Q: What does PBE0-D3(BJ)//ωB97X-D3(BJ) give for the dissociative attachment process e + InCl2(OCH2CF3) → Cl⁻ + InCl(OCH2CF3) in the gas phase (remark: not checked against measurements)?
A: The thermochemical threshold at 0 K is 0.14 eV.

Task: estimate the ωB97M-V//ωB97X-D3(BJ) result for the electron-induced loss of a singly charged chlorine cation from gas-phase MoCl3I leaving neutral MoCl2I and 2 free electrons (remark: not checked against measurements).
Answer: thermochemical threshold at 0 K 16.34 eV

Task: estimate the B2GP-PLYP-D3(BJ)//ωB97X-D3(BJ) result for gas-phase SH⁺ formation via e⁻ + GeH3(SH) → GeH3 + SH⁺ + 2e⁻ (remark: not checked against measurements).
Answer: thermochemical threshold at 0 K 13.57 eV

Q: What does B2GP-PLYP-D3(BJ)//ωB97X-D3(BJ) give for the electron-induced loss of a singly charged hydrogen cation from gas-phase SnH(OH)2 leaving neutral Sn(OH)2 and 2 free electrons (remark: not checked against measurements)?
A: The thermochemical threshold at 0 K is 14.35 eV.

Task: estimate the PBE0-D3(BJ)//ωB97X-D3(BJ) result for the gas-phase dissociative electron attachment e⁻ + BCl2Br → BClBr + Cl⁻ (remark: not checked against measurements).
Answer: thermochemical threshold at 0 K 1.47 eV

Task: estimate the PBE0-D3(BJ)//ωB97X-D3(BJ) result for the gas-phase dissociative electron attachment e⁻ + Al(allyl)3 → Al(allyl)2 + allyl⁻ (remark: not checked against measurements).
Answer: thermochemical threshold at 0 K 2.12 eV

Task: estimate the PBE0-D3(BJ)//ωB97X-D3(BJ) result for the gas-phase dissociative electron attachment e⁻ + SnCl3(OtBu) → SnCl2(OtBu)⁻ + Cl (remark: not checked against measurements).
Answer: thermochemical threshold at 0 K -0.10 eV

Q: What does CCSD(T)//ωB97X-D3(BJ) give for the gas-phase dissociative electron attachment e⁻ + BCl2(NEtMe) → BCl(NEtMe) + Cl⁻ (remark: not checked against measurements)?
A: The thermochemical threshold at 0 K is 1.61 eV.

Task: estimate the r²SCAN-D4//ωB97X-D3(BJ) result for the AlBr2⁺ + Cl + 2e⁻ channel in electron ionization of gaseous AlClBr2 (remark: not checked against measurements).
Answer: thermochemical threshold at 0 K 12.47 eV

Q: What does PBE0-D3(BJ)//ωB97X-D3(BJ) give for the gas-phase dissociative electron attachment e⁻ + AlH2(NHtBu) → AlH(NHtBu) + H⁻ (remark: not checked against measurements)?
A: The thermochemical threshold at 0 K is 2.82 eV.

Q: What does r²SCAN-D4//ωB97X-D3(BJ) give for the gas-phase ion-pair formation e⁻ + PH2(OMe) → PH(OMe)⁺ + H⁻ + e⁻ (remark: not checked against measurements)?
A: The thermochemical threshold at 0 K is 10.52 eV.

Task: estimate the CCSD(T)//ωB97X-D3(BJ) result for the CClBr2⁺ + Cl + 2e⁻ channel in electron ionization of gaseous CCl2Br2.
Answer: thermochemical threshold at 0 K 10.79 eV

Q: What does ωB97M-V//ωB97X-D3(BJ) give for the gas-phase electron-impact dissociative ionization e + Y(NH2)3 → Y(NH2)2⁺ + NH2 + 2e (remark: not checked against measurements)?
A: The thermochemical threshold at 0 K is 9.66 eV.

Task: estimate the ωB97M-V//ωB97X-D3(BJ) result for the dissociative attachment process e + InHF2 → F⁻ + InHF in the gas phase (remark: not checked against measurements).
Answer: thermochemical threshold at 0 K 1.44 eV

Q: What does ωB97M-V//ωB97X-D3(BJ) give for the electron-induced heterolytic cleavage NH2F → NHF⁺ + H⁻ in the gas phase (remark: not checked against measurements; a ground state's spin is unsure)?
A: The thermochemical threshold at 0 K is 14.69 eV.

Q: What does ωB97M-V//ωB97X-D3(BJ) give for the gas-phase dissociative ionization e⁻ + GeH3(OtBu) → GeH3 + OtBu⁺ (rearranged) + 2 e⁻ (remark: not checked against measurements)?
A: The thermochemical threshold at 0 K is 9.52 eV.